PBEsol+D3(BJ) run on SrCaPCl (110) surface (P4/mmm), film thickness 9.1 Å finished: electron affinity = 2.61 eV
DFT-r2SCAN run on chalcopyrite AgGaS2 (I-42d), (110) surface, 10.0 Å film finished: ionization energy = 6.19 eV
DFT-PBEsol run on GeHfSiO6 (P1) (remark: doubtful: the cell and its end members may not have kept one structure) finished: energy of mixing from GeSi2O6 and GeHf2O6 in the C2 structure = 16.01 meV/atom
DFT-r2SCAN run on GaAl3Sb2As2 (Amm2) finished: density = 4.343 g/cm³, mean distance to the nearest neighbour = 2.533 Å, lattice constant a = 4.187 Å, lattice constant b = 8.378 Å, lattice constant c = 11.86 Å, mean distance from As to its 4 nearest neighbours = 2.503 Å
WC run on Ti3Co2PtGeSi2 (Amm2) (remark: doubtful: it includes the strain energy of another functional's geometry) finished: energy of mixing from Ti3Co3GeSi2 and Ti3Pt3GeSi2 in the P31m structure = -0.538 meV/atom
PET-OMat-S (machine-learned potential) run on Ga6AsP3N2 (P1) finished: formation energy = -0.34 eV per atom
PET-OMat-S (machine-learned potential) run on CoNiSe4 (P2/m) (remark: without LO-TO splitting) finished: highest zone-center phonon = 227 cm⁻¹
MS2 run on GeSiO4 (Cmmm), (010) surface, 6.1 Å film finished: electron affinity = 5.38 eV